Computed values

a-In-Zn-O (cation ratio In:Zn = 2:1), O atom (bonded to 1 In and 3 Zn; 2.49 Å from the defect) at an O vacancy (charge +2; the missing O was bonded to 1 In and 3 Zn; nearest metals Zn at 2.0 Å, Zn at 2.0 Å, Zn at 2.3 Å, In at 2.7 Å and In at 3.3 Å) by HSE06 on r2SCAN geometries (remark: such values missed their lab check; a learned potential made the glass) → quadrupole coupling C_Q of ¹⁷O 2.56 MHz
BHCl$_2$* dissociation to BCl$_2$* + H* at the (111) surface of molybdenum by RPBE//rev-vdW-DF2 (remark: not checked against measurements) → reaction energy (each species adsorbed separately) 0.35 eV
wurtzite GaN (P6$_3$mc, #186), vacancy–vacancy complex (V$_{\mathrm{Ga}}$–V$_{\mathrm{N}}$), charge -1, spin 1/2, about C1 symmetry, nucleus: Ga with 4 N at 1.92 to 1.96 Å, 1.92 Å from the atom with the most spin, the higher in isotropic coupling's size of 2 such by PBEsol on HSE06 geometries (remark: the isotropic part lacks core polarization) → isotropic ⁶⁹Ga hyperfine coupling a -75.9 MHz, axial ⁶⁹Ga hyperfine coupling b (A∥ = a + 2b) 0.96 MHz
(0001) surface of ruthenium with every fcc hollow occupied by one hydrogen atom, Xe atom (no bond to the surface) of reacted XeF2 (split into Xe (with no bond to the surface), F (on Ru) and HF (with H from the slab, with no bond to the surface)), areal coverage of 0.99 per square nanometer by r2SCAN ΔSCF on r2SCAN+rVV10 geometries (remark: its lab check passed, but had no case like this; other products may be lower) → core-level Xe 3d5/2 binding energy (from the Fermi level, calibrated to one measured line) 669.71 eV
amorphous SiO2 with 4.1 OH per nm², reaction O-H* + MoO2Cl2 → O-MoO2Cl* + HCl at a full inhibitor layer of hexamethyldisilazane (bound by SiMe3(NHSiMe3) + H* → SiC3H9* + SiC3H11N; 2.8 per nm²), less one molecule per cell,, 1.45 nm² cell by r2SCAN+rVV10 (remark: not checked against measurements; one patch of a glass that a learned potential made; the slab has a lower form) → transition-state energy (relative to the separated reactants) 0.22 eV, activation barrier (from the adsorbed state) 0.75 eV, reaction energy (from the separated reactants to the adsorbed products) -0.29 eV, reaction energy (from the separated reactants to the separated products) 0.15 eV
gaseous Si(OMe)4⁺, doublet, cation of: tetramethoxysilane by ωB97X-D3(BJ) → Hirshfeld charge on the Si atom 0.63 e, least positive Hirshfeld charge on one methoxo ligand -0.02 e, most positive Hirshfeld charge on one methoxo ligand 0.20 e, Hirshfeld spin population on the Si atom 0.01, lowest Hirshfeld spin population on one methoxo ligand 0.01, highest Hirshfeld spin population on one methoxo ligand 0.49
an isolated pair of neutral Zr and Bi atoms, lowest electronic state found, positive if the Bi end is positive by scalar-relativistic r2SCAN → dipole moment (0.35 Å apart) -0.54 D, dipole moment (0.4 Å apart) -3.30 D, dipole moment (0.45 Å apart) -1.94 D, dipole moment (0.5 Å apart) -3.78 D, dipole moment (0.6 Å apart) -4.24 D, dipole moment (0.7 Å apart) -4.67 D
the reaction CCCHCC* → CHCC* + C2* on Al-terminated θ-CuAl2(001) by harmonic transition-state theory on optB88-vdW//rev-vdW-DF2 (remark: the same calculation in rev-vdW-DF2 missed its lab check on barriers; the surface itself rearranges) → log10 of the backward rate constant in s⁻¹ (300 °C, per site at unit coverages) 5.8
initially clean monoclinic HfO$_2$($\bar{1}$11) with 10.7 HCl per nm² adsorbed, 1.31 nm² supercell by r2SCAN+rVV10 (remark: a rebuilt layer, which a real surface needn't reach) → number of broken back bonds in the cell 11
polar orthorhombic Hf$_{0.5}$Zr$_{0.5}$O$_2$ (space group 29) with cation-site Ca at 3.12% and compensating O vacancies on 1.56% of the O sublattice, film orientation (111), biaxial strain -1%, alloy model: one Zr$_{16}$Hf$_{15}$CaO$_{63}$ SQS, domain state: single, tensor axes: 1 = long axis, 3 = P direction from the fluorite reference by r²SCAN (remark: not checked against measurements) → piezoelectric constant e33 -1.35 C/m², piezoelectric constant e31 -1.30 C/m², piezoelectric constant e32 -1.61 C/m², piezoelectric constant e15 -0.19 C/m², piezoelectric constant e24 0.66 C/m²
a free-standing (100) film of 8 cation layers cut from tetragonal (P42/nmc) ZrO2, indexed on a 3.6 × 3.6 × 5.2 Å cell, with 3 NH3 taken up on each face per 37 Å² cell by one-shot HSE06 on r2SCAN+rVV10 orbitals and geometries (remark: not checked against measurements; some molecules are loosely bound and turn easily; sensitive to the arrangement of H; the k-mesh can miss a band edge) → electron affinity (from the bulk band edge, mean of both faces) 0.51 eV
aluminum- and gadolinium-doped Pca2_1 HfO$_2$ with the two dopants on 3.12% and 3.12% of the cation sites respectively and 1.56% of the O sites vacant for charge compensation, stress-free, one Hf$_{30}$AlGdO$_{63}$ SQS, monodomain, 1 = long axis, 3 = polarization direction with fluorite as the nonpolar reference by GGA-PBEsol (remark: not checked against measurements) → elastic constant C11 343 GPa, elastic constant C22 380 GPa, elastic constant C33 378 GPa, elastic constant C23 127 GPa, elastic constant C13 105 GPa, elastic constant C12 136 GPa